Crystal; System; Functional; Remark; Result
gas-phase formation of RhCl(CO)4 and H2 from RhH(CO)4 and HCl by protonolysis; -; r²SCAN-D4//ωB97X-D3(BJ); the same calculation in ωB97M-V missed its lab check on transition metals' reaction enthalpies; enthalpy of reaction at 298 K 8.1 kJ/mol
gas-phase formation of SnHCl3 and BH2Cl from SnCl4 and BH3 via ligand exchange; -; r²SCAN-D4//ωB97X-D3(BJ); not checked against measurements; enthalpy of reaction at 298 K -32.4 kJ/mol
the gas-phase oxidative addition WCp2 + H2 → WH2Cp2; -; PBE0-D3(BJ)//ωB97X-D3(BJ); "the same calculation in ωB97M-V missed its lab check on transition metals' reaction enthalpies; strong spin-orbit coupling is left out"; enthalpy of reaction at 298 K -168.6 kJ/mol
the gas-phase reaction Pd(hfac)2 + H2 → PdH(hfac) + Hhfac; hfac: hexafluoroacetylacetonato; ωB97M-V//PBE0-D3(BJ); not checked against measurements; "reaction enthalpy at 298 K 133.8 kJ/mol; ΔG_rxn at 298 K and 1 bar 102 kJ/mol; ΔG_rxn at 500 K and 1 bar 79 kJ/mol; ΔG_rxn at 700 K and 1 bar 57 kJ/mol"
gas-phase reaction TiH(NEtMe)3 → Ti(NEtMe)2 + HNEtMe; -; r²SCAN-D4//PBE0-D3(BJ); not checked against measurements; reaction enthalpy at 298 K 247.1 kJ/mol
the gas-phase reaction Sb(OEt)3 + H2O → Sb(OH)(OEt)2 + EtOH; -; ωB97M(2)//PBE0-D3(BJ); not checked against measurements; reaction enthalpy at 298 K 3.6 kJ/mol
gas-phase reaction CH2CHCHCH2 → CH2CHCCH + H2; -; CCSD(T)//PBE0-D3(BJ); not checked against measurements; reaction enthalpy at 298 K 179.4 kJ/mol
gas-phase reaction HN(CH3)2 + Si(NH2)4 → NH3 + Si(NH2)3(N(CH3)2); "second reactant: a molecular model of an amino group; surface modeled: silicon nitride"; CCSD(T)//ωB97X-D3(BJ); not checked against measurements; enthalpy of reaction at 298 K 0.7 kJ/mol
the gas-phase protolysis Ru(dmpd)2 + HCl → Ru(dmpd)Cl + Hdmpd; Hdmpd: 2,4-dimethyl-1,3-pentadiene, dmpd: 2,4-dimethylpentadienyl; r²SCAN-D4//ωB97X-D3(BJ); the same calculation in ωB97M-V missed its lab check on transition metals' reaction enthalpies; enthalpy of reaction at 298 K 70.6 kJ/mol
gas-phase reaction CH3C(CH2)NC(CH3)NCCH2 → CH3C(CH2)NCCH2 + CH2CNH; -; rev-vdW-DF2//PBE0-D3(BJ); not checked against measurements; reaction enthalpy at 298 K 115.7 kJ/mol
gas-phase reaction MoO2Br2 + cyclo[NHSiH2NHSiH2] → MoO2(cyclo[NSiH2NHSiH2])Br + HBr; "second reactant: a molecular model of a silazane ring of two Si; surface modeled: silicon nitride"; r²SCAN-D4//ωB97X-D3(BJ); "not checked against measurements; a structure keeps a stray imaginary mode"; enthalpy of reaction at 298 K 19.7 kJ/mol
the gas-phase protolysis SiH3N(CH3)2 + N2H4 → SiH3NHNH2 + HN(CH3)2; -; ωB97M-V//ωB97X-D3(BJ); -; "enthalpy of reaction at 298 K 1.4 kJ/mol; reaction free energy ΔG at 100 °C and 1 bar -1.9 kJ/mol; reaction free energy ΔG at 200 °C and 1 bar -3.0 kJ/mol; reaction free energy ΔG at 300 °C and 1 bar -4.1 kJ/mol; reaction free energy ΔG at 400 °C and 1 bar -5.3 kJ/mol"
gas-phase reaction AlH2(SiH3) → AlH + SiH4; -; ωB97M-V//PBE0-D3(BJ); not checked against measurements; "reaction enthalpy at 298 K 102.1 kJ/mol; ΔG_rxn at 298 K and 1 bar 75 kJ/mol; ΔG_rxn at 500 K and 1 bar 57 kJ/mol; ΔG_rxn at 700 K and 1 bar 39 kJ/mol"
gas-phase reaction CH3CHNC(CH3)NC(CH2)CH3 → CH3C(CH2)NCCH3 + CH3CHN; -; RPBE//PBE0-D3(BJ); not checked against measurements; reaction enthalpy at 298 K 273.1 kJ/mol
gas-phase protolysis Cu(iPr-amd) + HCOOH → Cu(HCOO) + HiPr-amd; HiPr-amd: N,N'-diisopropylacetamidine, iPr-amd: N,N'-diisopropylacetamidinate; PW6B95-D3(BJ)//ωB97X-D3(BJ); the same calculation in ωB97M-V missed its lab check on transition metals' reaction enthalpies; enthalpy of reaction at 298 K -27.5 kJ/mol
gas-phase abstraction Ru(dmbd)(CO)3 + NH2 → Ru(CH3C(CH2)C(CH2)CH2)(CO)3 + NH3; dmbd: 2,3-dimethylbutadiene; ωB97M-V//ωB97X-D3(BJ); this method missed its lab check on transition metals' reaction enthalpies; "enthalpy of reaction at 298 K -56.5 kJ/mol; reaction free energy ΔG at 100 °C and 1 bar -58.3 kJ/mol; reaction free energy ΔG at 200 °C and 1 bar -58.9 kJ/mol; reaction free energy ΔG at 300 °C and 1 bar -59.6 kJ/mol; reaction free energy ΔG at 400 °C and 1 bar -60.3 kJ/mol"
gas-phase reaction CH3C(CH3)NCCH → CH3CNCCH + CH3; -; r²SCAN-D4//PBE0-D3(BJ); not checked against measurements; reaction enthalpy at 298 K 360.5 kJ/mol
the gas-phase ligand exchange MoOCl3 + Si2H6 → MoH(O)Cl2 + SiH3SiH2Cl; -; PBE0-D3(BJ)//ωB97X-D3(BJ); not checked against measurements; enthalpy of reaction at 298 K 4.6 kJ/mol
gas-phase reaction InBr3 + NH3 → InBr2(NH2) + HBr; -; PBE0-D3(BJ); not checked against measurements; "reaction enthalpy at 298 K 112.5 kJ/mol; ΔS(298 K, 1 bar) for the reaction 15 J/(mol K)"
gas-phase reaction Pt(MeCp)(CH3)3 → Pt(MeCp)(CH2)(CH3) + CH4; -; r²SCAN-D4//PBE0-D3(BJ); not checked against measurements; reaction enthalpy at 298 K 82.7 kJ/mol
the gas-phase reaction CH2CHNH2 → CH2CHNH + H; -; r²SCAN-D4//PBE0-D3(BJ); -; reaction enthalpy at 298 K 351.4 kJ/mol
gas-phase reaction Cu(acac)2 → Cu(acac)(CH3) + CH3C(O)CHCO; acac: acetylacetonate; r²SCAN+rVV10//PBE0-D3(BJ); not checked against measurements; reaction enthalpy at 298 K 262.2 kJ/mol
the gas-phase protolysis SiH2Cl2 + (CH3)2NNH2 → SiH2ClNHN(CH3)2 + HCl; -; ωB97M-V//ωB97X-D3(BJ); -; "enthalpy of reaction at 298 K 21.2 kJ/mol; reaction free energy ΔG at 100 °C and 1 bar 30.0 kJ/mol; reaction free energy ΔG at 200 °C and 1 bar 32.7 kJ/mol; reaction free energy ΔG at 300 °C and 1 bar 35.3 kJ/mol; reaction free energy ΔG at 400 °C and 1 bar 37.9 kJ/mol"
gas-phase formation of SiH(OCH3)3 and BH2OCH3 from Si(OCH3)4 and BH3 via ligand exchange; -; CCSD(T)//ωB97X-D3(BJ); not checked against measurements; enthalpy of reaction at 298 K -30.5 kJ/mol